Simulation summary

compound, symmetry, system, functional, remark, "f_res,min from the phonon scattering phase shifts, sharp or broad resonance [THz]"
C, "Fd-3m, cubic", "substitutional Se impurity (Se_C), charge +1, 1 unpaired electron", HSE06 (partly with r²SCAN force constants) + T-matrix, "not checked against measurements; leaves out scattering by the defect's spin or reorientation; from a small supercell, whose images affect the defect strongly", 6.3
zinc indium gallium oxide (ZnInGaO4), "R3m, rhombohedral", "S atom occupying an O lattice site (S_O), ordered model, (1 Ga + 3 Zn)-coordinated O site, neutral", r²SCAN + T-matrix, "not checked against measurements; the real, disordered material conducts heat much less well", 2.5
cubic AlSb, -, "Na atom occupying an Al lattice site (Na_Al), charge -2", PBEsol (partly with r²SCAN force constants) + T-matrix, "not checked against measurements; the defect's scattering is probably a little low; a charged defect's resonance can depend on the cell's size; rough, as an atom is too loosely held to be harmonic", 0.78
rutile SnO2, "P4_2/mnm, tetragonal", "As atom occupying an O lattice site (As_O), charge +3, As relaxed off the site, like an interstitial beside a vacancy", r²SCAN + T-matrix, not checked against measurements; the defect's scattering is probably a little low; a charged defect's resonance can depend on the cell's size, 1.9
4H-SiC, -, "Ga atom occupying a Si lattice site (Ga_Si), 4H polytype, hexagonal (h) Si site, charge -1", r²SCAN + T-matrix, not checked against measurements; the defect's scattering is probably a little low; a charged defect's resonance can depend on the cell's size, 6.1
alpha-Al2O3, "R-3c, rhombohedral", "interstitial Fe atom (Fe_i), charge +1, 3 unpaired electrons", PBEsol (partly with r²SCAN force constants) + T-matrix, not checked against measurements; the defect's scattering is probably a little low; a charged defect's resonance can depend on the cell's size; leaves out scattering by the defect's spin or reorientation; sensitive to a small gap between the defect's levels, 4.1
zinc-blende InP, "F-43m, cubic", "F atom occupying a P lattice site (F_P), charge +2, F relaxed off the site", HSE06 (partly with r²SCAN force constants) + T-matrix, "not checked against measurements; the defect's scattering is probably a little low; a charged defect's resonance can depend on the cell's size; rough, as a distortion around the defect is nearly unstable", 1.4
w-AlN, -, "Ti atom occupying an Al lattice site (Ti_Al), charge -1, 2 unpaired electrons", HSE06 (partly with r²SCAN force constants) + T-matrix, not checked against measurements; the defect's scattering is probably a little low; a charged defect's resonance can depend on the cell's size; leaves out scattering by the defect's spin or reorientation, 3.4
MgO, Fm-3m, "interstitial Fe, charge +3, 5 unpaired electrons", HSE06 (partly with r²SCAN force constants) + T-matrix, not checked against measurements; the defect's scattering is probably a little low; a charged defect's resonance can depend on the cell's size; leaves out scattering by the defect's spin or reorientation, 2.9
wurtzite GaN, P63mc, "Pb on Ga's site, charge -1", HSE06 (partly with r²SCAN force constants) + T-matrix, not checked against measurements; the defect's scattering is probably a little low; a charged defect's resonance can depend on the cell's size, 2.1
zinc-blende AlAs, "F-43m, cubic", "In atom occupying an Al lattice site (In_Al), neutral", HSE06 (partly with r²SCAN force constants) + T-matrix, not checked against measurements, 2.1
α-Ga2O3, R-3c, "P on Ga's site, neutral", r²SCAN + T-matrix, not checked against measurements, 4.1
c-BN, -, "interstitial Na atom (Na_i), charge +1", r²SCAN + T-matrix, not checked against measurements; the defect's scattering is probably a little low; a charged defect's resonance can depend on the cell's size, 10
c-Si, -, "substitutional F impurity (F_Si), neutral, 1 unpaired electron, F relaxed off the site, like an interstitial beside a vacancy", PBEsol (partly with r²SCAN force constants) + T-matrix, "not checked against measurements; leaves out scattering by the defect's spin or reorientation; rough, as its spin state depends on the k-points; rough, as an atom is too loosely held to be harmonic", 1.7
zinc-blende BP, "F-43m, cubic", "Y atom occupying a B lattice site (Y_B), neutral, Y relaxed off the site", PBEsol (partly with r²SCAN force constants) + T-matrix, "not checked against measurements; from a small supercell, whose images affect the defect strongly", 2.1
wurtzite ZnO, "P6_3mc, hexagonal", "interstitial Fe atom (Fe_i), charge +2, 4 unpaired electrons", r²SCAN + T-matrix, not checked against measurements; the defect's scattering is probably a little low; a charged defect's resonance can depend on the cell's size; leaves out scattering by the defect's spin or reorientation, 1.8